First-principles data

Task: estimate the r²SCAN+SOC result for Au2ZnGa3 (P42/mcm) (remark: doubtful).
Answer: ΔE vs. Pn-3m order 9.107 meV per atom